{"formula": "monoclinic Ga2O3", "case": "carbon atom occupying an oxygen lattice site (C_O), site multiplicity 4, Wyckoff letter i, coordinates 0.5, 0, 0.76", "xc": "DD-RSH-CAM", "remark": "further charges may be stable", "trap level Et − Ev (4+/3+) [eV]": 2.87, "trap depth Ec − Et (4+/3+) [eV]": 2.86, "trap level Et − Ev (3+/2+) [eV]": 2.92, "trap depth Ec − Et (3+/2+) [eV]": 2.81, "trap level Et − Ev (2+/0) [eV]": 3.12, "trap depth Ec − Et (2+/0) [eV]": 2.61}